Relaxed structures from a DFT study of these cases:
- an O vacancy with added N near the interface of amorphous HfO2 on amorphous InGaZn4O7
- an O vacancy near the interface of amorphous HfO2 on amorphous InGaZn4O7

They can include metastable forms and reference structures, such as a clean host or a free molecule. Learned potentials proposed many of the starting structures, and made any amorphous part.

A periodic cell (Ga11Hf40In11O157Zn44), relaxed in r2SCAN:
263
Lattice="11 0 0 0 11 0 0 0 26.5684" pbc="T T T"
O 4.374 8.565 0.18
O 10.932 7.089 0.562
O 2.907 6.421 0.722
In 1.439 2.495 0.845
O 9.701 9.475 0.873
O 6.751 8.928 0.951
Zn 7.333 7.069 1.13
Zn 0.157 10.741 1.065
O 6.173 5.503 1.324
Zn 5.874 1.778 1.476
O 1.182 4.446 1.491
Zn 2.871 8.324 1.515
O 1.867 9.926 1.514
O 5.176 10.951 1.537
In 7.969 10.479 1.614
O 10.852 1.534 2.032
Zn 4.427 5.917 2.01
Zn 3.331 0.04 2.152
Zn 10.135 7.932 2.184
O 7.792 1.419 2.336
O 2.621 1.86 2.46
O 5.339 3.257 2.584
Zn 5.525 9.07 2.558
O 8.886 4.092 2.687
Zn 6.916 4.32 2.715
Ga 9.302 2.331 2.808
O 8.416 7.229 2.785
O 4.243 7.688 2.925
Zn 1.519 5.464 3.006
O 3.345 5.304 3.632
O 0.108 6.564 3.616
O 7.046 9.909 3.595
Zn 1.022 1.715 3.685
In 3.745 3.101 3.835
O 10.246 9.19 3.917
O 4.013 10.548 3.999
In 9.043 5.699 4.114
Zn 5.82 0.189 4.411
O 10.002 1.89 4.535
Zn 8.244 8.725 4.525
O 7.091 4.885 4.627
O 2.204 8.322 4.552
Ga 3.583 6.956 4.68
Ga 0.408 7.991 4.765
Zn 10.205 10.948 4.796
O 5.158 2.006 5.039
O 1.954 2.971 4.972
O 1.281 0.214 5.07
Ga 2.752 9.999 5.157
Zn 6.436 3.351 5.501
O 8.3 7.191 5.678
O 5.04 7.339 5.744
O 10.111 4.971 5.81
Zn 1.107 4.604 5.899
Zn 9.596 3.076 6.148
Zn 6.55 6.142 6.113
O 8.921 10.37 6.124
O 2.414 6.056 6.189
O 6.031 10.798 6.413
Ga 1.35 1.56 6.461
O 0.143 7.956 6.576
Zn 4.75 1.302 6.789
O 7.806 2.414 6.75
Zn 5.322 8.944 6.812
Ga 7.709 0.486 6.937
O 5.373 4.483 6.883
O 3.287 9.484 6.884
O 0.406 3.046 7.04
In 9.508 6.607 7.316
O 2.923 1.167 7.366
Zn 10.323 9.634 7.391
Zn 3.748 5.329 7.465
Zn 2.028 7.705 7.543
O 0.242 0.388 7.585
O 7.657 5.548 7.969
In 6.615 3.679 8.436
O 6.304 8.342 8.398
Ga 2.652 10.527 8.434
O 5.268 2.043 8.532
O 7.709 0.289 8.749
O 10.719 5.646 8.739
O 3.5 6.92 8.745
O 9.422 8.446 8.726
Zn 0.651 3.952 8.765
O 1.449 9.153 8.825
O 2.619 4.192 8.909
Zn 3.34 2.397 9.188
Ga 0.251 1.01 9.32
Zn 5.767 0.538 9.619
In 6.763 6.518 9.597
Zn 4.586 8.351 9.628
O 4.185 10.28 9.599
O 2.048 0.856 9.796
O 10.647 2.646 9.811
In 7.733 9.38 9.801
O 5.374 4.961 10.049
In 10.946 9.016 10.293
O 10.124 10.97 10.319
Zn 8.315 1.394 10.405
O 7.393 3.161 10.423
In 3.311 5.584 10.419
Ga 10.307 5.989 10.472
O 8.462 6.156 10.878
O 6.237 8.089 10.911
O 4.063 2.181 11.048
O 6.945 0.048 11.099
O 0.551 7.189 11.069
Zn 5.586 3.404 11.361
In 3.335 0.063 11.509
O 9.01 8.929 11.495
Zn 8.473 4.305 11.625
O 3.751 7.338 11.589
Zn 10.786 2.653 11.75
O 10.492 4.605 11.711
O 1.571 9.927 11.944
Zn 2.055 8.071 12.123
O 2.429 4.749 12.163
Zn 9.481 10.691 12.223
O 9.11 1.641 12.301
Zn 2.751 2.744 12.405
Zn 8.298 7.447 12.517
Ga 5.197 8.041 12.557
O 4.749 9.839 12.601
Zn 6.433 10.832 12.94
O 1.032 1.911 12.98
Zn 0.629 5.494 13.059
O 5.166 4.024 13.197
O 6.542 7.039 13.395
O 3.715 1.003 13.456
O 8.22 4.138 13.551
O 1.457 7.176 13.727
Zn 1.069 10.916 13.699
O 6.573 1.642 13.819
Zn 3.518 5.019 13.803
Ga 8.3 2.308 13.869
Zn 6.52 5.114 13.946
O 9.549 6.712 13.871
O 10.225 10.012 13.877
Zn 10.77 8.154 14.286
O 7.176 9.591 14.272
O 2.943 3.204 14.441
O 10.961 4.332 14.633
O 4.514 8.172 14.633
Zn 4.088 10.297 14.563
Hf 4.821 2.236 14.696
O 2.216 9.761 14.897
Hf 1.111 2.716 15.007
O 9.346 1.562 15.189
Hf 9.292 5.294 15.326
Hf 2.589 7.74 15.402
Hf 8.755 10.336 15.364
O 3.074 5.773 15.518
Hf 6.516 7.853 15.505
O 0.981 0.867 15.599
O 7.267 5.908 15.6
O 4.774 0.683 16.015
O 5.076 3.776 16.062
O 0.642 7.955 16.118
O 8.467 8.36 16.113
O 8.209 3.781 16.227
O 7.55 0.47 16.541
O 10.251 10.011 16.626
O 1.817 3.316 16.835
Hf 1.316 10.278 16.862
O 5.386 6.565 17.013
O 5.853 9.104 16.973
O 9.822 6.033 17.124
Hf 8.745 2.083 17.218
Hf 3.373 4.628 17.194
O 2.905 8.751 17.189
Hf 6.601 4.71 17.367
Hf 10.098 8.037 17.45
Hf 5.854 0.06 17.663
O 1.945 0.691 18.086
O 10.251 3.513 18.068
Hf 4.478 7.907 18.191
O 10.149 1.027 18.307
O 7.237 2.837 18.318
O 2.996 6.227 18.392
Hf 0.901 2.291 18.531
O 4.899 4.254 18.531
O 0.342 9.365 18.636
O 7.683 5.789 18.741
O 8.755 8.632 18.924
O 7.485 0.246 19.014
O 4.744 9.858 18.968
O 5.088 1.469 19.215
O 2.322 3.787 19.233
Hf 9.564 5.1 19.193
O 0.289 6.815 19.345
Hf 9.354 10.581 19.566
O 5.622 7.399 19.85
Hf 4.19 3.202 20.111
Hf 1.831 5.645 20.137
Hf 7.201 1.955 20.311
Hf 7.653 7.668 20.313
O 8.645 3.603 20.373
Hf 1.054 8.738 20.38
O 0.624 1.969 20.53
O 2.386 10.281 20.562
Hf 4.349 10.936 20.562
O 2.716 7.537 20.709
O 10.934 4.644 20.753
O 8.972 1.086 20.851
O 8.963 6.371 20.955
O 5.899 3.376 21.126
O 10.867 10.304 21.058
O 3.328 1.634 21.195
O 3.575 4.966 21.227
O 8.341 9.48 21.29
O 6.154 0.486 21.438
Hf 9.995 2.709 21.579
Hf 4.681 7.333 21.694
Hf 1.577 0.681 21.849
O 4.691 9.408 21.903
O 10.949 7.943 22.075
O 6.695 7.957 22.183
O 1.394 5.883 22.352
Hf 10.203 5.864 22.495
O 7.866 2.502 22.681
O 5.753 5.842 22.661
Hf 6.566 10.011 22.737
Hf 9.87 9.825 22.851
O 10.832 1.108 22.951
O 1.732 3.204 22.963
Hf 6.543 4.022 22.991
O 1.641 9.685 23.014
O 10.298 3.901 23.214
Hf 2.952 4.627 23.172
O 3.577 7.231 23.402
O 8.274 5.444 23.468
Hf 1.549 7.676 23.457
O 4.623 3.433 23.648
O 8.27 10.842 23.568
O 2.354 0.952 23.801
O 8.837 8.213 23.784
Hf 7.093 7.039 24.113
O 5.718 0.551 24.242
Hf 0.536 2.415 24.489
O 10.966 6.68 24.502
O 6.047 8.852 24.532
Hf 7.752 1.456 24.677
O 10.772 9.639 24.741
Hf 4.061 1.836 24.875
Zn 9.128 4.086 24.903
O 2.464 5.617 24.898
O 7.174 3.527 24.989
Hf 1.835 10.385 25.017
O 9.542 2.044 25.116
O 5.581 6.073 25.276
O 2.137 8.362 25.294
Hf 3.888 7.108 25.52
O 2.391 2.871 25.596
O 10.974 4.054 25.744
Hf 9.837 8.071 25.654
O 3.658 10.976 25.782
O 8.171 6.982 25.926
O 0.813 0.836 26.063
Hf 5.553 10.133 26.099
O 7.289 0.328 26.326
Zn 5.904 4.356 26.281
O 5.11 2.554 26.396
Hf 1.047 5.615 26.381
